Computed values

CeTl2Br6 (space group R-3, no. 148) by r²SCAN+rVV10 shifted to the HSE06 gap → refractive index at long wavelengths 2.11, electronic permittivity 4.46, refractive index at 589 nm 2.28, birefringence at long wavelengths 0.063, birefringence at 589 nm 0.087, onset of direct absorption at 1 per μm 2.54 eV
2H-AgGaO2 (space group P63/mmc) by r²SCAN shifted to the HSE06 gap → refractive index at long wavelengths 2.23, electronic permittivity 4.96, refractive index at 589 nm 2.31, birefringence at long wavelengths 0.091, birefringence at 589 nm 0.117, onset of direct absorption at 1 per μm 4.08 eV
C19H13ClO (space group Pc) by r²SCAN+rVV10 shifted to the HSE06 gap → refractive index at long wavelengths 1.95, electronic permittivity 3.79, refractive index at 589 nm 2.11, birefringence at long wavelengths 0.556, birefringence at 589 nm 0.756, Abbe number 5.5
Y2SrSi3O10 (space group P21/m, no. 11) by r²SCAN shifted to the HSE06 gap → refractive index at long wavelengths 1.70, electronic permittivity 2.88, refractive index at 589 nm 1.71, birefringence at long wavelengths 0.024, birefringence at 589 nm 0.025, Abbe number 65
CaN2Cl2 (space group C2/m, no. 12) by r²SCAN+rVV10 shifted to the HSE06 gap → refractive index at long wavelengths 1.55, electronic permittivity 2.40, refractive index at 589 nm 1.57, birefringence at long wavelengths 0.084, birefringence at 589 nm 0.087, Abbe number 52
NaBeSb (space group P63/mmc) by r²SCAN shifted to the HSE06 gap → refractive index at long wavelengths 2.92, electronic permittivity 8.50, refractive index at 589 nm 4.39, birefringence at long wavelengths 0.387, birefringence at 589 nm 0.107, onset of direct absorption at 1 per μm 2.13 eV
MnBa2Se3 (space group Pnma, no. 62) by r²SCAN+rVV10 shifted to the HSE06 gap → refractive index at long wavelengths 2.33, electronic permittivity 5.44, refractive index at 589 nm 2.48, birefringence at long wavelengths 0.031, birefringence at 589 nm 0.043, onset of direct absorption at 1 per μm 3.02 eV
Ta3NpTl2O12 (space group R-3m, no. 166) by r²SCAN shifted to the HSE06 gap+SOC → refractive index at long wavelengths 2.15, electronic permittivity 4.64, refractive index at 589 nm 2.26, birefringence at long wavelengths 0.016, birefringence at 589 nm 0.035, onset of direct absorption at 1 per μm 2.67 eV
Ir4Ge5 (space group P-4c2, no. 116) by r²SCAN shifted to the HSE06 gap → refractive index at long wavelengths 4.93, electronic permittivity 24.3, refractive index at 589 nm 4.82, birefringence at long wavelengths 0.129, birefringence at 589 nm 0.506, onset of direct absorption at 1 per μm 0.49 eV
TaK2FrPo4 (space group I-42m, no. 121) by r²SCAN shifted to the HSE06 gap+SOC → refractive index at long wavelengths 2.55, electronic permittivity 6.48, refractive index at 589 nm 2.90, birefringence at long wavelengths 0.037, birefringence at 589 nm 0.105, onset of direct absorption at 1 per μm 1.25 eV
Ba3TiSn2O9 (space group P-3m1) by r²SCAN shifted to the HSE06 gap → refractive index at long wavelengths 2.07, electronic permittivity 4.30, refractive index at 589 nm 2.13, birefringence at long wavelengths 0.003, birefringence at 589 nm 0.004, Abbe number 29
SnK2I2Cl2 (space group C2/m, no. 12) by r²SCAN+rVV10 shifted to the HSE06 gap → refractive index at long wavelengths 2.01, electronic permittivity 4.03, refractive index at 589 nm 2.13, birefringence at long wavelengths 0.214, birefringence at 589 nm 0.307, Abbe number 9.9
Nd2O2Se (space group P-3m1, no. 164) by r²SCAN shifted to the HSE06 gap → refractive index at long wavelengths 2.26, electronic permittivity 5.09, refractive index at 589 nm 2.34, birefringence at long wavelengths 0.034, birefringence at 589 nm 0.035, Abbe number 22
Na2S5 (space group Pba2) by r²SCAN shifted to the HSE06 gap → refractive index at long wavelengths 2.16, electronic permittivity 4.68, refractive index at 589 nm 2.30, birefringence at long wavelengths 0.348, birefringence at 589 nm 0.447, onset of direct absorption at 1 per μm 2.71 eV
KYGe2Cl8 (space group P-1) by r²SCAN+rVV10 shifted to the HSE06 gap → refractive index at long wavelengths 1.85, electronic permittivity 3.44, refractive index at 589 nm 1.91, birefringence at long wavelengths 0.095, birefringence at 589 nm 0.117, Abbe number 23
CsPaTe2Cl (space group P21/m) by r²SCAN+rVV10 shifted to the HSE06 gap → refractive index at long wavelengths 2.19, electronic permittivity 4.78, refractive index at 589 nm 2.32, birefringence at long wavelengths 0.280, birefringence at 589 nm 0.358, onset of direct absorption at 1 per μm 2.38 eV
Ag2CaSrP2 (space group P-3m1, no. 164) by r²SCAN shifted to the HSE06 gap → refractive index at long wavelengths 3.29, electronic permittivity 10.8, refractive index at 589 nm 3.89, birefringence at long wavelengths 0.478, birefringence at 589 nm 0.378, onset of direct absorption at 1 per μm 0.94 eV
Hf2NpBa3O9 (space group P-3m1, no. 164) by r²SCAN shifted to the HSE06 gap → refractive index at long wavelengths 1.98, electronic permittivity 3.91, refractive index at 589 nm 2.01, birefringence at long wavelengths 0.003, birefringence at 589 nm 0.004, Abbe number 41
Ti2NiAg2S6 (space group P-31m, no. 162) by r²SCAN shifted to the HSE06 gap → refractive index at long wavelengths 3.54, electronic permittivity 12.5, refractive index at 589 nm 3.92, birefringence at long wavelengths 0.370, birefringence at 589 nm 0.958, onset of direct absorption at 1 per μm 1.53 eV
NpCsSbO6 (space group Imma, no. 74) by r²SCAN shifted to the HSE06 gap → refractive index at long wavelengths 2.00, electronic permittivity 4.01, refractive index at 589 nm 2.07, birefringence at long wavelengths 0.017, birefringence at 589 nm 0.030, Abbe number 18
Ag2CaGeSe4 (space group Pmn21, no. 31) by r²SCAN+rVV10 shifted to the HSE06 gap → refractive index at long wavelengths 2.53, electronic permittivity 6.42, refractive index at 589 nm 2.89, birefringence at long wavelengths 0.046, birefringence at 589 nm 0.105, onset of direct absorption at 1 per μm 1.97 eV
C5H3BrN2S (space group P21/c, no. 14) by r²SCAN+rVV10 shifted to the HSE06 gap → refractive index at long wavelengths 1.92, electronic permittivity 3.70, refractive index at 589 nm 1.99, birefringence at long wavelengths 0.451, birefringence at 589 nm 0.521, Abbe number 19
InCa2LiO4 (space group P2/m, no. 10) by r²SCAN shifted to the HSE06 gap → refractive index at long wavelengths 1.89, electronic permittivity 3.55, refractive index at 589 nm 1.92, birefringence at long wavelengths 0.041, birefringence at 589 nm 0.045, Abbe number 36
MnBa2S3F2 (space group Pnma, no. 62) by r²SCAN shifted to the HSE06 gap → refractive index at long wavelengths 2.46, electronic permittivity 6.06, refractive index at 589 nm 1.85, birefringence at long wavelengths 0.277, birefringence at 589 nm 1.787, onset of direct absorption at 1 per μm 1.37 eV
Sn2NaSbCl8 (space group P2/m, no. 10) by r²SCAN+rVV10 shifted to the HSE06 gap → refractive index at long wavelengths 2.13, electronic permittivity 4.52, refractive index at 589 nm 2.27, birefringence at long wavelengths 0.048, birefringence at 589 nm 0.098, Abbe number 9.1
NpAu2K2Se4 (space group C2/m, no. 12) by r²SCAN+rVV10 shifted to the HSE06 gap → refractive index at long wavelengths 2.75, electronic permittivity 7.58, refractive index at 589 nm 3.14, birefringence at long wavelengths 0.352, birefringence at 589 nm 0.822, onset of direct absorption at 1 per μm 1.24 eV
In2Li2SiSe6 (space group Cc, no. 9) by r²SCAN+rVV10 shifted to the HSE06 gap → refractive index at long wavelengths 2.41, electronic permittivity 5.82, refractive index at 589 nm 2.57, birefringence at long wavelengths 0.059, birefringence at 589 nm 0.079, onset of direct absorption at 1 per μm 2.72 eV
Nb8FeMn3O24 (space group P2, no. 3) by r²SCAN+U shifted to the HSE06 gap → refractive index at long wavelengths 2.31, electronic permittivity 5.34, refractive index at 589 nm 2.43, birefringence at long wavelengths 0.109, birefringence at 589 nm 0.143, onset of direct absorption at 1 per μm 2.69 eV
K3ReCl7 (space group Cm) by r²SCAN+rVV10 shifted to the HSE06 gap → refractive index at long wavelengths 1.76, electronic permittivity 3.08, refractive index at 589 nm 1.80, birefringence at long wavelengths 0.020, birefringence at 589 nm 0.029, Abbe number 19
Ca13Sc6F43 (space group R3) by r²SCAN shifted to the HSE06 gap → refractive index at long wavelengths 2.12, electronic permittivity 4.47, refractive index at 589 nm 1.49, birefringence at long wavelengths 0.038, birefringence at 589 nm 0.034, onset of direct absorption at 1 per μm 0.46 eV
Li7N2Cl (space group R-3m, no. 166) by r²SCAN shifted to the HSE06 gap → refractive index at long wavelengths 2.01, electronic permittivity 4.02, refractive index at 589 nm 2.15, birefringence at long wavelengths 0.050, birefringence at 589 nm 0.018, onset of direct absorption at 1 per μm 2.71 eV
C15H14N2OS (space group P-1, no. 2) by r²SCAN+rVV10 shifted to the HSE06 gap → refractive index at long wavelengths 1.82, electronic permittivity 3.31, refractive index at 589 nm 1.88, birefringence at long wavelengths 0.198, birefringence at 589 nm 0.236, Abbe number 17